First-principles data

1. bare Mo(110) surface, C atom (bonded to 2 C and S, and to Mo of the surface) of intact adsorbed PhSH, coverage = 0.89/nm2: r²SCAN ΔSCF on r²SCAN+rVV10 geometries (remark: not checked against measurements; at best metastable, as a reacted form is lower) core-level C 1s binding-energy shift (relative to C bonded to 2 C and S in gaseous PhSH, after adding the adsorbate-free surface's work function) -1.78 eV, initial-state part of the C 1s shift (relative to C bonded to 2 C and S in gaseous PhSH, after adding the adsorbate-free surface's work function) 1.15 eV, final-state (screening) part of the C 1s shift (relative to C bonded to 2 C and S in gaseous PhSH, after adding the adsorbate-free surface's work function) -2.93 eV
2. bare Ru(0001) surface, C atom (in CO; bonded to O, and to 3 Ru of the surface; one of 2 alike) of reacted Cr(CO)6 (split into C4CrO4 (on Ru) and 2 × CO (on Ru)), coverage = 0.99/nm2: RPBE ΔSCF on r²SCAN+rVV10 geometries (remark: not checked against measurements; other products may be lower) carbon 1s binding energy plus the work function of the adsorbate-free surface, relative to the 1s binding energy of carbon bonded to oxygen and chromium in Cr(CO)6 vapor -3.37 eV
3. SiO2(101) (α-cristobalite, single SiOH: 4.9 nm⁻²), C atom (in C6H20HfN3O3Sn; bonded to 3 H and N; C-N 1.45 Å; one of 4 alike) of the adsorbed product of the step Sn-O-H* + Hf(NMe2)4 → Sn-O-Hf(NMe2)3* + HNMe2 (earlier: SnCl4 binds at O-H and loses Cl as HCl, then H2O replaces the grafted group's Cl with OH, releasing HCl (three times)), coverage = 0.61/nm2: PBEsol ΔSCF on r²SCAN+rVV10 geometries (remark: not checked against measurements; the product may have lower forms) C 1s XPS chemical shift vs. C bonded to 3 H and one N in gaseous tetrakis(dimethylamido)hafnium 0.08 eV
4. a-HfO2 with OH coverage of 6.7 nm⁻², C atom (bonded to N and 2 C; one of 2 alike) of intact adsorbed benzotriazole, coverage = 0.84/nm2: PBEsol ΔSCF on r²SCAN+rVV10 geometries (remark: not checked against measurements; one small patch, and a learned potential made the glass) core-level C 1s binding-energy shift (relative to C bonded to N and 2 C in gaseous benzotriazole, 1.38, 1.40 and 1.41 Å from its heavy neighbours) -0.63 eV
5. (111)-oriented CoSi2 with a bare surface ending in the atomic planes Si, Co, Si, C atom (bonded to 3 H and N; one of 8 alike) of intact adsorbed Zr(NMe2)4, coverage = 0.91/nm2: PBEsol ΔSCF on r²SCAN+rVV10 geometries (remark: not checked against measurements) C 1s BE shift (adsorbate-free surface WF added, ref. C bonded to 3 H and N in TDMAZ gas) -0.18 eV
6. amorphous Al2O3 with 7.2 OH per nm², C atom (bonded to 2 H, and to O and Al of the surface) of intact adsorbed CH2, coverage 0.90 per nm²: PBEsol ΔSCF on r²SCAN+rVV10 geometries (remark: not checked against measurements; one small patch, and a learned potential made the glass; the surface is metastable, as it has a lower form; at best metastable, as a reacted form is lower; a bond of the surface opens) C 1s XPS peak shift in binding energy, referenced to C with 4 bonded H neighbours in CH4 vapour -0.46 eV
7. H-covered Si(100)-p(2×1) with all dimers doubly occupied (one H per dimer Si), C atom (in C5H9O2; bonded to 3 H and C; one of 2 alike) of reacted acetylacetone (enol) (turned into C5H9O2 (with H from the slab, on Si)), coverage = 0.85/nm2: r²SCAN ΔSCF on r²SCAN+rVV10 geometries (remark: not checked against measurements; other products may be lower) C 1s CLS (zero at C attached to 3 H and C in gas-phase acacH, with a heavy-atom bond length of 1.50 Å) -1.66 eV, initial-state part of the C 1s shift (relative to C bonded to 3 H and C in gaseous Hacac, 1.50 Å from its heavy neighbour) -0.16 eV, final-state (screening) part of the C 1s shift (relative to C bonded to 3 H and C in gaseous Hacac, 1.50 Å from its heavy neighbour) -1.50 eV
8. SiO2 on a 4H-SiC(11-20) substrate, added C atom (bonded to 1 C at 1.37 Å and 2 Si at 1.78 to 1.79 Å; 6.4 Å into the 4H-SiC from the interface) at interstitial C (charge 0; spin moment 2 μB; 6.4 Å into the 4H-SiC from the interface) in a stack: r²SCAN ΔSCF on HSE06 geometries (remark: atoms' shifts narrowly missed their lab check; one small model of the interface; the mean of any spin-split line) C 1s XPS peak shift toward higher binding energy relative to the mean line inside defect-free 4H-SiC -0.37 eV